Simulation summary

tetragonal Y$_{2}$SiS (P4/mmm)
functional: DFT (LDA)
mean density of states in a window of roughly ±0.2 eV centred on E$_{F}$: 0.211 states/eV per atom
average Fermi velocity: 5.698 10⁵ m/s
isotropic shear modulus μ (Hill approximation): 56.12 GPa
VRH Young's modulus: 139.7 GPa
elastic constant C$_{11}$: 152.2 GPa
elastic constant C$_{12}$: 94.86 GPa

Re2S2SeTe (P3m1)
functional: DFT-HSE06
mean density of states in a window of roughly ±0.2 eV centred on E$_{F}$: 0.568 states/eV per atom

MnPd5 (P-62m)
functional: HSEsol
remark: not the ground state
mean density of states in a window of roughly ±0.2 eV centred on E$_{F}$: 0.515 states/eV per atom
spin polarization P close to the Fermi level: -59.19 %
maximum local spin moment: 4.452 μ_B

CoNi2Si6 (P-3m1)
functional: DFT-r2SCAN
mean density of states in a window of roughly ±0.2 eV centred on E$_{F}$: 0.141 states/eV per atom